Cs2LiMnH6 (P-3m1), O replacing H, 5.56% O
functional: TASK
net spin moment of the cell: 9.001 μB
largest spin moment on one atom: 3.719 μB

Hg4ZnSe2Te3(11-20) surface (R3m), 8.9 Å film
functional: PET-MAD-S 1.6 (machine-learned potential)
surface energy: 0.14 J/m²

VWGeSi3 (Amm2), neutral Ge on the Si site (next to 3 Ge, 2 Si, 2 V and 3 W), 36-atom cell, from the pure elements
functional: vdW-DF2
remark: doubtful: it includes the strain energy of another functional's geometry
formation energy: 0.82 eV

Cd2Zn2S3Se (R3m)
functional: HSE06
calculated widest gap near the Fermi level: 2.224 eV
calculated gap between filled and empty levels: 2.224 eV

ScNiC2(100) surface (P4/nmm), 5.0 Å film
functional: r²SCAN
surface energy: 2.21 J/m²

La3Y3PSb5 (P1)
functional: GGA-PBEsol
density of states within about 0.4 eV of the Fermi level: 0.211 states/eV per atom
energy of mixing from La6PSb5 and Y6PSb5 in the C2/m structure: 11.20 meV/atom

PtSbSe(11-20) surface (P3m1), 15.5 Å film
functional: BEEF-vdW
remark: doubtful: it includes the strain energy of another functional's geometry
surface energy: 0.65 J/m²

CsRbTeSe (P3m1), neutral Se vacancy, 36-atom cell, from the pure elements
functional: MS1
remark: doubtful: it includes the strain energy of another functional's geometry
formation energy: 0.82 eV

LaAgOSe(101) surface (P4/nmm), 11.2 Å film
functional: HSE06
electron affinity: 1.54 eV

Pb3Sn2SeTe4 (I4/mmm), (001) surface, 15.8 Å film
functional: HSE06
surface energy: 0.19 J/m²

PtNi2Cu3(11-20) surface (P-6m2), 5.2 Å film
functional: EAM (force field)
surface energy: 2.05 J/m²

Hf2ZrS4Se2 (C2)
functional: r²SCAN
remark: doubtful: it includes the strain energy of another functional's geometry
formation energy: -1.74 eV per atom

RaSrNiWO6 (F-43m), S replacing O, 1 in 24
functional: GGA-PBEsol
remark: not the ground state
substitution energy: 3.60 eV

Ga2AlAs3(010) surface (Cc), 3.5 Å film
functional: HSE06
electron affinity: 3.09 eV

Pd3Ag2Sn (C2/m), Pt substituting for Pd (next to 6 Ag, 4 Pd and 2 Sn), 1 in 18
functional: HSE06
density of states within about 0.4 eV of the Fermi level: 0.239 states/eV per atom

Sc4O (Pm-3m), neutral Sc vacancy (14-fold site), 35-atom cell, O-rich
functional: HSE06
remark: doubtful: it includes the strain energy of another functional's geometry
formation energy: -0.42 eV

Y2Rh3Ge (R-3m), La replacing Y, 1 in 8
functional: GGA-PBEsol
density of states within about 0.4 eV of the Fermi level: 0.524 states/eV per atom

Zr4NiCu (I422)
functional: SOGGA
density of states within about 0.4 eV of the Fermi level: 1.207 states/eV per atom

zinc-blende HgS, Na replacing Hg, 1 in 16
functional: vdW-DF3-opt2
calculated gap between filled and empty levels: 0.000 eV

TiMoN (P4/nmm)
functional: GGA-PBEsol
lowest optical phonon at the zone centre (negative if imaginary): 135.3 cm⁻¹

Ti5GeSb2(101) surface (I4/mcm), 11.5 Å film
functional: r²SCAN
mean distance to the nearest neighbour: 2.668 Å
distance between the film's outermost nuclei: 10.20 Å
shortest distance between two atoms: 2.565 Å

CuNi3Sn2Sb(010) surface (Cm), 9.9 Å film
functional: HSE06
remark: doubtful: it includes the strain energy of another functional's geometry
surface energy: 1.33 J/m²

TaNbCo (Fmmm), Zn replacing Co, 1 in 12
functional: r2SCAN+rVV10
density of states within about 0.4 eV of the Fermi level: 0.918 states/eV per atom

GaAl3N2Sb2 (Cmm2), Ge replacing Sb, 1 in 8
functional: HSE06
density of states within about 0.4 eV of the Fermi level: 0.181 states/eV per atom

Ca3Ag8Ga (Cm)
functional: r²SCAN
lattice constant a: 9.681 Å
lattice constant b: 5.589 Å
lattice constant c: 9.863 Å

InGa4P2N2Sb (Imm2)
functional: PET-OMat-S (machine-learned potential)
elastic Debye temperature: 348.5 K

HfNbTa6C4 (Cm)
functional: TPSS
remark: doubtful: it includes the strain energy of another functional's geometry
formation energy: -0.67 eV per atom

Zn3In(010) surface (Cmcm), 12.6 Å film
functional: GGA-PBEsol
work function: 4.15 eV

RhZn2Ga (P63/mmc)
functional: r²SCAN
calculated band gap: 0.00 eV

SmRu2Si2(100) surface (I4/mmm), 4.2 Å film
functional: PBEsol+SOC
surface energy: 2.19 J/m²

NaAlSe2(100) surface (I4/mcm), 7.5 Å film
functional: r2SCAN+D3(BJ)-ATM
ionization potential: 6.47 eV

HfNb2IrO8(100) surface (Cmmm), 10.2 Å film
functional: HSE06
calculated band gap: 0.00 eV